Simulation summary

* rhombohedral Ga4BAs3Sb2 [R3m], point defect H_i (q = 0), pure-element reservoirs, 40-atom supercell: LDA (remark: doubtful: it includes the strain energy of another functional's geometry) formation energy E_f 0.25 eV
* PbCd2Te3 [P1], neutral Pb-on-Cd antisite (site 1 of 4), 36-atom cell, from the pure elements: HSE06 (remark: doubtful: it includes the strain energy of another functional's geometry) formation energy E_f 0.66 eV
* trigonal HfTa3Nb2N6 [P3m1], point defect Hf_Ta (q = 0) (site 3 of 3), pure-element reservoirs, 48-atom supercell: r2SCAN (remark: doubtful) formation energy E_f -1.03 eV
* orthorhombic ordered ZnS0.5Se0.5 [Pmc21], point defect Cu_i (q = 0), pure-element reservoirs, 32-atom supercell: MACE-MPA-0 (machine-learned potential) formation energy E_f 1.40 eV
* monoclinic ordered W0.8Mo0.2GeSi [Cm], point defect W_Si (q = 0) (site 4 of 5), pure-element reservoirs, 30-atom supercell: r2SCAN formation energy E_f 3.36 eV
* trigonal ordered Hf0.5Zr0.5S0.5Se1.5 [P-3m1], point defect S_Se (q = 0) (site 3 of 3), pure-element reservoirs, 48-atom supercell: PET-MAD-S 1.6+D3(BJ) (machine-learned potential) formation energy E_f -0.50 eV
* trigonal TiWCN [P3], point defect V_Ti (q = 0) (site 1 of 3), pure-element reservoirs, 36-atom supercell: HSE06 (remark: doubtful: it includes the strain energy of another functional's geometry) formation energy E_f 7.46 eV
* orthorhombic TaRuP [Pnma], point defect Ru_Ta (q = 0), pure-element reservoirs, 24-atom supercell: PBEsol formation energy E_f 1.37 eV
* tetragonal Ti3Ta2NbRu6 [I4mm], point defect Ti_Ru (q = 0) (site 2 of 3), pure-element reservoirs, 24-atom supercell: HSE06 (remark: doubtful: it includes the strain energy of another functional's geometry) formation energy E_f 0.16 eV
* Ta3RuSe8 [Cm], neutral Ta interstitial, 24-atom cell, from the pure elements: r2SCAN (remark: doubtful: it includes the strain energy of another functional's geometry) formation energy E_f 0.31 eV
* trigonal TiSn2PtSe8 [P3m1], point defect V_Sn (q = 0) (site 2 of 2), pure-element reservoirs, 36-atom supercell: BEEF-vdW (remark: doubtful: it includes the strain energy of another functional's geometry) formation energy E_f 3.38 eV
* rhombohedral YInSe3 [R-3], point defect In_i (q = 0), pure-element reservoirs, 30-atom supercell: MACE-MPA-0 (machine-learned potential) formation energy E_f 0.45 eV
* hexagonal SrAg2Al3 [P6/mmm], point defect Xe_i (q = 0), pure-element reservoirs, 36-atom supercell: PET-OMat-S (machine-learned potential) formation energy E_f 3.73 eV
* hexagonal Mg7Sb [P-6m2], point defect V_Mg (q = 0) (site 1 of 3), Mg-rich case, periodic cell with 48 atoms: HSE06 (remark: doubtful: it includes the strain energy of another functional's geometry) formation energy E_f 0.90 eV
* orthorhombic Ta5W6Mo [Immm], point defect V_W (q = 0) (next to 2 Mo and 6 Ta), pure-element reservoirs, 24-atom supercell: r2SCAN+rVV10 formation energy E_f 3.77 eV
* NiAu4Cu3 [Pmmm], neutral Ni vacancy, 32-atom cell, from the pure elements: SevenNet-0 (machine-learned potential) formation energy E_f 0.00 eV
* hexagonal Mo2Ir3Rh3 [P-6m2], point defect V_Mo (q = 0) (site 2 of 2), pure-element reservoirs, 24-atom supercell: rev-vdW-DF2 (remark: doubtful: it includes the strain energy of another functional's geometry) formation energy E_f 2.58 eV
* orthorhombic CaMo2O4 [Cmcm], point defect V_Mo (q = 0), pure-element reservoirs, 42-atom supercell: r2SCAN+D3(BJ) formation energy E_f -1.04 eV
* tetragonal Nb3Ru4Al [P4/mmm], point defect V_Nb (q = 0) (14-fold site), pure-element reservoirs, 32-atom supercell: HSE06 (remark: doubtful: it includes the strain energy of another functional's geometry) formation energy E_f 1.74 eV
* HfTiN2 [P63/mmc], neutral Ti-on-Hf antisite, 32-atom cell, from the pure elements: MS1 (remark: doubtful: it includes the strain energy of another functional's geometry) formation energy E_f 0.18 eV
* orthorhombic ordered Sc3.5Ga1.5N [Cmmm], point defect Ga_i (q = 0), pure-element reservoirs, 24-atom supercell: LDA (remark: doubtful: it includes the strain energy of another functional's geometry) formation energy E_f 0.26 eV
* TaRhCoZn [F-43m], neutral Ta-on-Co antisite, 32-atom cell, from the pure elements: PBEsol formation energy E_f 1.21 eV
* orthorhombic ordered La2AsTe0.5S0.5 [Imma], point defect V_Te (q = 0), pure-element reservoirs, 32-atom supercell: LDA formation energy E_f 3.86 eV
* tetragonal CaZn4Al2 [I4/mmm], point defect V_Zn (q = 0), pure-element reservoirs, 28-atom supercell: MS-PBEl (remark: doubtful: it includes the strain energy of another functional's geometry) formation energy E_f 0.19 eV